DFT results

Formula; Space group; Case; Theory; Density of states within about 0.4 eV of the Fermi level [states/eV per atom]
ZrNi5Si; P4/mmm; substitutional Pt impurity at the Ni site (Pt_Ni) (12-fold site), 1 out of 20; DFT (r2SCAN); 0.319